Task: estimate the HSE06 result for interstitial iron in alpha-Al2O3 [R-3c] (net spin 2 μB at charge +4 and 1 μB at charge +3) (remark: an unsure charge correction).
Answer: mass-weighted displacement ΔQ between the charge states (+4/+3) 0.97 amu^½ Å and largest displacement of an atom between the charge states (+4/+3) 0.06 Å

Task: estimate the HSE06 ΔSCF result for an O atom (bonded to 1 Ga at 1.83 Å, 1 Zn at 1.84 Å and 1 In at 2.16 Å; 3.7 Å from the defect's centre; 1.8 Å into the amorphous In3GaZn2O8 from the interface) at an In vacancy with added H (charge 0; 1.7 Å into the amorphous In3GaZn2O8 from the interface) in a stack of amorphous Al2O3 on an amorphous In3GaZn2O8 substrate (remark: atoms' shifts narrowly missed their lab check; one small model of the interface).
Answer: core-level O 1s binding-energy shift (relative to the mean line inside the amorphous In3GaZn2O8 without the defect) -0.70 eV

Task: estimate the rev-vdW-DF2//r2SCAN+rVV10 result for the reaction O-H* + O-Cu(acac)* → (O)2Cu* + Hacac (later ligand exchange; following O-H* + Cu(acac)2 → O-Cu(acac)* + Hacac; the grafted Cu is bonded to one O and one OH of the surface) on amorphous SiO2 with 4.1 OH per nm² (1.45 nm² cell) (remark: r2SCAN+rVV10 missed its lab check on barriers; may be largely strain; one patch of a glass that a learned potential made).
Answer: activation barrier 0.80 eV, reverse barrier (from the adsorbed products) 0.03 eV and overall barrier (largest rise from any state to a later one, desorption included) 1.69 eV

Task: estimate the r2SCAN result for an O atom (bonded to 2 Ga and 1 Zn at 1.86 to 1.97 Å) in amorphous gallium-zinc oxide (2:1 Ga:Zn) (defect-free, quenched sample 3) (remark: such values missed their lab check; a learned potential made the glass).
Answer: quadrupole coupling C_Q of ¹⁷O -4.73 MHz and field-gradient asymmetry η 0.78

Task: estimate the harmonic transition-state theory on rev-vdW-DF2 result for ZrCpCl3* + Al(CH3)2* → ZrCpCl2* + Al(CH3)2Cl* on Al-terminated D0_23-ZrAl3(110) (remark: this method missed its lab check on barriers; the barrier may be too low, as DFT didn't follow the whole path).
Answer: log10 of the forward rate constant in s⁻¹ (200 °C, per site at unit coverages) 10.2, log10 of the forward rate constant in s⁻¹ (300 °C, per site at unit coverages) 10.5, log10 of the forward rate constant in s⁻¹ (400 °C, per site at unit coverages) 10.7 and log10 of the backward rate constant in s⁻¹ (300 °C, per site at unit coverages) 6.1

Q: What does LDA give for sphalerite-structure AlN:(Mg,W) with 37.5 at.% Mg and 12.5 at.% W relative to all cations (stress-free, one quasi-random Al24Mg18W6N48 cell) (remark: not checked against measurements)?
A: The lattice constant a is 4.511 Å.

Q: What does r2SCAN+rVV10 give for the band of the Mo-O stretch of O bonded to Mo (the lower in wavenumber of 2 such; one mode per cell) at the reacting site after the step O-H* + O-MoO2Cl* → (O)2MoO2* + HCl (earlier: MoO2Cl2 binds at O-H and loses Cl as HCl) on amorphous InGaZnO4 with 6.9 OH per nm² (1.2 nm² cell) (remark: such values missed their lab check in r2SCAN+rVV10; one small patch, and a learned potential made the glass; the product may have lower forms)?
A: The harmonic wavenumber is 921 cm-1 and the harmonic wavenumber with D in place of H is 927 cm-1.

Task: estimate the RPBE//r2SCAN+rVV10 result for a neutral B atom on Ga's site in clean (111)B surface of GaAs with 2×2 reconstruction (1.66 nm² cell) (remark: r2SCAN+rVV10 missed its lab check).
Answer: segregation energy from the sixth atomic layer to the second atomic layer (negative if favourable) -0.49 eV and segregation energy from the sixth atomic layer to the fourth atomic layer (negative if favourable) 0.09 eV

Q: What does LAK on r2SCAN geometries give for a Zn atom (bonded to 4 O; 3.84 Å from the defect) at an O vacancy with one H 2.8 Å away (charge -1; as H on metal; the missing O was bonded to 3 In; the metals nearest to the vacant site are In at 1.4 Å, Zn at 2.0 Å, Zn at 2.4 Å, In at 2.5 Å and Zn at 3.2 Å) in amorphous indium-zinc oxide (2:1 In:Zn) (remark: such values missed their lab check; a learned potential made the glass; the structure isn't a minimum in HSE06; it may ionize in a larger cell; metals trap two of the electrons, and in HSE06 such forms are almost never as stable as charge +1)?
A: The quadrupole coupling C_Q of ⁶⁷Zn is 18.1 MHz.

Q: What does LAK on r2SCAN geometries give for an O atom (of a hydroxyl; neighbours Ga at 1.95 Å (which has 4 O), In at 2.33 Å (6 O), In at 2.34 Å (6 O); H at 0.978 Å; 0.98 Å from the defect) at an O vacancy holding two H (charge +2; as one H on metal and a hydroxyl; the missing O was bonded to 4 In; nearest metals In at 2.1 Å, In at 2.2 Å, In at 2.5 Å, In at 2.6 Å and Ga at 3.6 Å) in amorphous In-Ga oxide (In:Ga = 2:1) (remark: such values missed their lab check; a learned potential made the glass)?
A: The quadrupole coupling C_Q of ¹⁷O is -5.60 MHz and the field-gradient asymmetry η is 0.51.

Task: estimate the HSE06 result for an arsenic dopant on a silicon site adjacent to a nitrogen dopant on a carbon site in 4H-SiC (in its lowest form at each charge) (remark: not checked against measurements).
Answer: relaxation volume (charge +1, Fermi level at the valence band top) 2.9 Å³, relaxation volume (charge +1, Fermi level at the conduction band bottom) 3.3 Å³, slope of the formation energy with tensile biaxial strain in the (001) plane (charge +1, Fermi level at the valence band top) -154 meV/%, slope of the formation energy with tensile strain under uniaxial stress along [100] (charge +1, Fermi level at the valence band top, minimum over orientations) -95 meV/% and slope of the formation energy with tensile strain under uniaxial stress along [100] (charge +1, Fermi level at the valence band top, maximum over orientations) 7 meV/%

Task: estimate the r2SCAN result for Ru at the coincidence-site interface formed by Ir(111) and wurtzite-type AlN(000-1) with N termination (one solute atom per 0.77 nm², matched at 4:3 surface cells, rotated by 30°, AlN strained by 1% and 1%) (remark: this method missed its lab check; an idealized interface, with no sites tried inside the AlN; the fracture surfaces are metastable; includes a transfer of charge that parted faces wouldn't have).
Answer: Rice-Wang change in the work of separation per solute atom (negative if embrittling) (solute on the AlN fracture surface) 0.84 eV and change in the work of separation per area (solute on the AlN fracture surface) 0.18 J/m²